Crystal; Symmetry; Case; Functional; Result; observed
YHf2N3; P-3m1; -; r²SCAN; "mass per unit volume 10.87 g/cm^3; energy of cohesion 7.14 eV per atom; density of states at the Fermi energy 0.24 per eV per atom"; -
Zr-Cu-Bi compound Zr₂CuBi₃; P4̄m2, tetragonal; -; r²SCAN; "mass per unit volume 10.09 g/cm^3; ΔE vs. competing phases 96 meV/atom; energy of cohesion 3.93 eV per atom; density of states at the Fermi energy 0.63 per eV per atom"; -
manganese boride MnB₄; P2₁/c, monoclinic; spin polarization neglected; r²SCAN; "mass per unit volume 4.56 g/cm^3; energy of cohesion 5.82 eV per atom; density of states at the Fermi energy 0.018 per eV per atom"; MnB4 (monoclinic): density 4.45 g/cm³ (theoretical density from lattice)
CoIr2Zn; Fm-3m; -; r²SCAN; "mass per unit volume 15.78 g/cm^3; ΔE vs. competing phases 110 meV/atom; energy of cohesion 5.12 eV per atom; density of states at the Fermi energy 0.82 per eV per atom"; -
GaAl3B5; P-6m2; -; r²SCAN; "mass per unit volume 3.77 g/cm^3; energy of cohesion 4.97 eV per atom; density of states at the Fermi energy 0.152 per eV per atom"; -
Si39BC39Sb; P1; -; r²SCAN; "mass per unit volume 3.35 g/cm^3; energy of cohesion 6.34 eV per atom"; -
NaAg2Mg2Ga3S8; P2; -; r²SCAN; "mass per unit volume 3.51 g/cm^3; ΔE vs. competing phases 44 meV/atom; energy of cohesion 3.62 eV per atom"; -
rhenium boride ReB₂; R3̄m, rhombohedral; -; r²SCAN; "mass per unit volume 12.60 g/cm^3; energy of cohesion 7.02 eV per atom; density of states at the Fermi energy 0.19 per eV per atom"; ReB2 (P63/mmc): density 12.7 g/cm³
Cl₄NNaRbTa; Ama2, orthorhombic; -; r2SCAN+rVV10; "mass per unit volume 3.77 g/cm^3; ΔE vs. competing phases 227 meV/atom; energy of cohesion 4.19 eV per atom"; -
As₃In₃MgTe; C2/m, monoclinic; -; r2SCAN+rVV10; "mass per unit volume 5.11 g/cm^3; energy of cohesion 3.13 eV per atom; density of states at the Fermi energy 0.156 per eV per atom"; -
Li2CdGeS4; I-4; -; r²SCAN; "mass per unit volume 3.16 g/cm^3; ΔE vs. competing phases 10 meV/atom; energy of cohesion 3.48 eV per atom"; -
Na2Si3O7; C2/c; -; r²SCAN; "mass per unit volume 3.31 g/cm^3; ΔE vs. competing phases 62 meV/atom; energy of cohesion 5.74 eV per atom"; -
potassium iridium oxide KIr₃O₆; P3̄1m, trigonal; -; r²SCAN; "mass per unit volume 7.31 g/cm^3; ΔE vs. competing phases 112 meV/atom; energy of cohesion 4.86 eV per atom; density of states at the Fermi energy 0.70 per eV per atom"; -
rubidium yttrium telluride RbY₃Te₈; P2₁/c, monoclinic; -; r2SCAN+rVV10; "mass per unit volume 5.79 g/cm^3; ΔE vs. competing phases 1 meV/atom; energy of cohesion 4.10 eV per atom"; -
ReSi3P3; R3m; -; r²SCAN; "mass per unit volume 4.55 g/cm^3; ΔE vs. competing phases 128 meV/atom; energy of cohesion 4.68 eV per atom"; -
ILaO; P4/nmm, tetragonal; -; r²SCAN; "mass per unit volume 5.65 g/cm^3; ΔE vs. competing phases -179 meV/atom; energy of cohesion 5.75 eV per atom"; -